Simulation summary

Formula  Space group  Method  Remark  Net magnetic moment [μB per atom]
CaZnGe  P-6m2, #187  r2SCAN  -  0.00
CuV2O6 (copper(II) metavanadate)  P-1, #2  r2SCAN+U  the magnetic order is undecided  0.11
Lu2Co3Ru  R-3m, #166  r2SCAN  -  0.76
NbRh6Be5  Immm, #71  r2SCAN  -  0.00
RbCaAs  P4/nmm  r2SCAN+rVV10  -  0.00
Ba3NiRuOsO9  P-3m1  r2SCAN  -  0.00
Ca2TiSiO6  Fm-3m, #225  r2SCAN  -  0.00
Sr2AuPb2  C2/m  r2SCAN  -  0.00
MgHgSi2As4  I-4, #82  r2SCAN  -  0.00
Zr2Se3S3  Pm, #6  r2SCAN+rVV10  -  0.00
Zr4MnCu  P4/mcc, #124  r2SCAN  -  0.00
AsTeSe2  P1  optB86b-vdW  -  0.00
alpha-cobalt(II) pyrophosphate  P2_1/c, #14  r2SCAN+U  -  0.00
LaMg4Ni2  P42/mnm  r2SCAN  -  0.00
Cu4TiS4  I-42m, #121  r2SCAN  -  0.00
CsVO3 (caesium metavanadate)  Pbcm, #57  HSE06  -  0.00
Y2Te5O13  P-1, #2  r2SCAN+U  -  0.00
MgAuGa  P-62m  r2SCAN  -  0.00
Mn3Sn  Fm-3m, #225  r2SCAN  -  0.84
Zr2ON2  C2/m, #12  r2SCAN  -  0.00
L10 TiHg  P4/mmm  LDA  -  0.00
YCuSeS  P3m1, #156  r2SCAN  -  0.00
GaV3O8  Cm, #8  PBE0  -  0.00
Sc3As2S  Immm  r2SCAN  -  0.00